{"formula": "Ru substituting for Al at the Σ3 (112)[1-10] symmetric tilt grain boundary in IrAl with the CsCl structure", "case": "one solute per 0.88 nm² of boundary area", "xc": "r²SCAN", "remark": "not checked against measurements", "segregation energy at the most stable site, relative to a substitutional site in bulk IrAl (negative = favorable segregation) [eV]": -1.27}